According to MACE-MPA-0 (machine-learned potential), ordered Na$_{0.5}$Li$_{0.5}$Ta$_{0.5}$Nb$_{0.5}$O$_{3}$ [#146] (periodic 2/2 multilayer) has a heat of formation of -2.7 eV/atom. According to rev-vdW-DF2, a sheet of MoS$_{2}$ (molybdenum(IV) sulfide) (remark: doubtful: it includes the strain energy of another functional's geometry) has a heat of formation of -1.0 eV/atom. At the PBE+D3(BJ) level, As$_{2}$SSeI$_{2}$ [#31] shows a heat of formation of -0.3 eV/atom. According to rVV10, VZrSiGe [#25] (remark: doubtful: it includes the strain energy of another functional's geometry) has a heat of formation of -0.2 eV/atom. At the PET-OMat-S (machine-learned potential) level, SbTe$_{4}$ [#124] shows a heat of formation of 0.0 eV/atom. At the optB88-vdW level, NiMnCd$_{2}$O$_{4}$ [#156] (periodic 1/1 multilayer) (remark: not the ground state; doubtful: it includes the strain energy of another functional's geometry) shows a heat of formation of -1.2 eV/atom. At the SCAN level, ordered In$_{0.5}$Ga$_{0.5}$Sb [#156] (periodic 1/1 multilayer) (remark: doubtful: it includes the strain energy of another functional's geometry) shows a heat of formation of -0.1 eV/atom. According to PBE, ordered Hf$_{0.5}$Ti$_{0.5}$TaN$_{2}$ [#25] (periodic 1/1 multilayer) has a heat of formation of -1.4 eV/atom. At the TPSS level, Zn$_{3}$SSe$_{2}$ [#119] (remark: doubtful: it includes the strain energy of another functional's geometry) shows a heat of formation of -0.7 eV/atom. At the r2SCAN+D3(BJ) level, a sheet of Al$_{2}$CuS$_{4}$ (remark: doubtful: it includes the strain energy of another functional's geometry) shows a heat of formation of -0.9 eV/atom. At the MACE-MPA-0 (machine-learned potential) level, AgAuCuIn [Pmm2] (2 + 2 superlattice) shows a heat of formation of 0.0 eV/atom. According to PBEsol, Cu$_{2}$Au [#164] has a heat of formation of 0.1 eV/atom. At the PBEsol level, In2Ga4AsPSb4 [P3m1] (2 + 2 superlattice) shows a heat of formation of -0.1 eV/atom. At the PBEsol level, PdPtSi [#119] shows a heat of formation of -0.7 eV/atom. According to PBE, Zn2SSe [P-4m2] has a heat of formation of -0.7 eV/atom. At the revPBE level, W$_{6}$MoTa [#166] (periodic 2/2 multilayer) (remark: doubtful: it includes the strain energy of another functional's geometry) shows a heat of formation of 0.0 eV/atom. According to LAK, alpha-CsSnI3 [Pm-3m] (remark: doubtful: it includes the strain energy of another functional's geometry) has a heat of formation of -1.2 eV/atom. According to PET-OMat-S (machine-learned potential), Zn$_{2}$SrN$_{2}$ [#164] has a heat of formation of -0.3 eV/atom. At the LDA level, ordered ScVAl$_{0.5}$Ga$_{0.5}$As [#4] (periodic 2/2 multilayer) (remark: doubtful: it includes the strain energy of another functional's geometry) shows a heat of formation of -0.5 eV/atom. At the PBEsol level, A15 IrMo$_{3}$ (remark: doubtful: it includes the strain energy of another functional's geometry) shows a heat of formation of -0.1 eV/atom. According to LAK, ordered BaZr$_{0.5}$Ti$_{0.5}$O$_{3}$ [#25] (remark: doubtful: it includes the strain energy of another functional's geometry) has a heat of formation of -3.5 eV/atom. According to PBEsol, RhCo [#123] (periodic 1/1 multilayer) (remark: doubtful: it includes the strain energy of another functional's geometry) has a heat of formation of 0.1 eV/atom. According to PBEsol, Nb2AsP [Imm2] has a heat of formation of -0.9 eV/atom. At the MACE-MPA-0+D3(BJ) (machine-learned potential) level, BaSrZrSnO6 [Pmm2] (2 + 2 superlattice) shows a heat of formation of -3.0 eV/atom. At the PBEsol level, Cd2SiGeN4 [P3m1] (2 + 2 superlattice) shows a heat of formation of 0.0 eV/atom. At the TPSS level, ordered In$_{0.5}$Al$_{0.5}$Sb$_{0.25}$As$_{0.25}$P$_{0.5}$ [#25] (periodic 1/1 multilayer) (remark: doubtful: it includes the strain energy of another functional's geometry) shows a heat of formation of -0.3 eV/atom. At the LDA level, LaNi2Ge2 [I4/mmm] (remark: doubtful: it includes the strain energy of another functional's geometry) shows a heat of formation of -0.7 eV/atom. According to PBEsol, SnHfPbBaO$_{6}$ [#123] (periodic 2/2 multilayer) has a heat of formation of -2.5 eV/atom. According to r2SCAN, WNbSe$_{4}$ [#187] (remark: doubtful: it includes the strain energy of another functional's geometry) has a heat of formation of -0.7 eV/atom. At the MS2 level, ordered Sn$_{0.5}$Ge$_{0.5}$Te$_{0.5}$Se$_{0.5}$ [#6] (remark: doubtful: it includes the strain energy of another functional's geometry) shows a heat of formation of -0.2 eV/atom. According to PBEsol, InAlPBi [#156] (remark: doubtful: it includes the strain energy of another functional's geometry) has a heat of formation of 0.0 eV/atom. At the BLYP level, ordered Sr$_{0.5}$Ca$_{0.5}$CoO$_{2}$ [#123] (periodic 2/2 multilayer) shows a heat of formation of -2.1 eV/atom.